Computed values

PBEsol on r2SCAN geometries run on an extra Pt atom in amorphous HfO2, charge +2, Fermi level at mid-gap, mean over cells' lowest sites (remark: not checked against measurements; a learned potential made the glass; the glass settled further in some cells) finished: solution energy relative to bulk Pt = 2.63 eV, insertion energy relative to an isolated Pt atom = -3.79 eV